Calculated properties

Task: estimate the vdW-DF2 result for neutral antisite Ge on the Sn sublattice (GeSn) (4-fold site) in ordered Sn1.5GeSi0.5N4 (No. 8) (28-atom supercell, referenced to the pure elements) (remark: doubtful: it includes the strain energy of another functional's geometry).
Answer: defect formation enthalpy ΔH_f -1.17 eV

Task: estimate the vdW-DF2 result for a neutral O self-interstitial (O(i)) in ordered Sc2Cd0.5Zn0.5O4 (No. 216) (28-atom supercell, referenced to the pure elements).
Answer: defect formation enthalpy ΔH_f 1.16 eV

Task: estimate the MACE-MPA-0 (machine-learned potential) result for neutral antisite As on the Al sublattice (AsAl) (4-fold site) in ordered In1.5Al0.5NAs (No. 6) (32-atom supercell, referenced to the pure elements).
Answer: defect formation enthalpy ΔH_f 2.60 eV

Q: What does MACE-MPA-0 (machine-learned potential) give for neutral antisite Pb on the Te sublattice (PbTe) (site 2 of 3) in Pb7STe6 (No. 2) (28-atom supercell, referenced to the pure elements)?
A: The defect formation enthalpy ΔH_f is 1.81 eV.

Q: What does MS2 give for a neutral Sn vacancy (next to 4 Si) in SnSi4C (Cm) (36-atom cell, from the pure elements) (remark: doubtful: it includes the strain energy of another functional's geometry)?
A: The defect formation enthalpy ΔH_f is 1.19 eV.

Task: estimate the PET-OMat-S (machine-learned potential) result for a neutral Ba monovacancy (VBa) in BaMn2Sn2 (No. 139) (25-atom supercell, referenced to the pure elements).
Answer: defect formation enthalpy ΔH_f 3.06 eV

Q: What does MACE-MPA-0 (machine-learned potential) give for a neutral Pd monovacancy (VPd) (site 5 of 5) in ScNbPd14 (No. 123) (32-atom supercell, referenced to the pure elements)?
A: The defect formation enthalpy ΔH_f is 1.60 eV.

Q: What does SevenNet-l3i5 (machine-learned potential) give for a neutral O self-interstitial (O(i)) in YCuO3 (No. 62) (40-atom supercell, referenced to the pure elements)?
A: The defect formation enthalpy ΔH_f is 1.42 eV.

Task: estimate the PET-OMat-S (machine-learned potential) result for a neutral Ag monovacancy (VAg) (5-fold site) in Sr2Ag3AlSn4 (No. 115) (30-atom supercell, referenced to the pure elements).
Answer: defect formation enthalpy ΔH_f 0.46 eV

Task: estimate the PBEsol result for a neutral Ga-on-P antisite in Ga3NP2 (Imm2) (30-atom cell, from the pure elements).
Answer: defect formation enthalpy ΔH_f 2.30 eV

Q: What does HSE06 give for a neutral Mg monovacancy (VMg) in Mg3Hf3Zr (No. 176) (28-atom supercell, referenced to the pure elements) (remark: doubtful: it includes the strain energy of another functional's geometry)?
A: The defect formation enthalpy ΔH_f is 1.85 eV.

Task: estimate the MACE-MPA-0 (machine-learned potential) result for neutral antisite Ag on the Mg sublattice (AgMg) in MgAg3Ga3 (No. 148) (28-atom supercell, referenced to the pure elements).
Answer: defect formation enthalpy ΔH_f 0.54 eV